DFT results

With ωB97X-D3(BJ), we obtain for the gas-phase protonolysis TS for TaH₂I₃ + H₂ → TaH₃I₂ + HI (on the singlet potential energy surface) a bond-breaking Ta···I distance of 3.00 Å, an order of the breaking tantalum-iodine bond from Mayer analysis of 0.44, an interatomic distance of the H–H bond undergoing cleavage of 1.62 Å, a Mayer bond order of the breaking H-H bond of 0.04, a forming Ta–H bond length of 1.77 Å and a Mayer bond index for the forming Ta-H bond of 0.89.
With ωB97X-D3(BJ), we obtain for the gas-phase complex formed between TaI₅ and CH₃CH(CH₃)OH before protolysis releases HI and leaves Ta(CH₃CH(CH₃)O)I4 (singlet state) a scissile Ta–I bond distance of 2.69 Å, a MBO(Ta–I) for the bond broken during the reaction of 1.12, a scissile H–O bond distance of 0.97 Å, a MBO(H–O) for the bond broken during the reaction of 0.92, a Ta-O internuclear distance for the bond formed in going from reactants to products of 2.25 Å and a MBO(Ta–O) for the bond formed during the reaction of 0.35.